First-principles data

Task: estimate the transition-state theory on RPBE//r2SCAN+rVV10 result for the etch step (*O)3Si(OCH3) + HCl(g) → (*O)3SiCl + CH3OH(g) (HCl replacing OCH3) on α-cristobalite SiO2(101) surface with 4.9 OCH3 groups per nm² (1.63 nm² slab model) (remark: r2SCAN+rVV10 missed its lab check on barriers).
Answer: log10 of the rate of crossing the barrier in s⁻¹ (from the gas at 1 Torr, per free site, 25 °C) -28.9, log10 of the rate of crossing the barrier in s⁻¹ (from the gas at 1 Torr, per free site, 250 °C) -15.6 and log10 of the rate of crossing the barrier in s⁻¹ (from the gas at 1 Torr, per free site, 600 °C) -8.4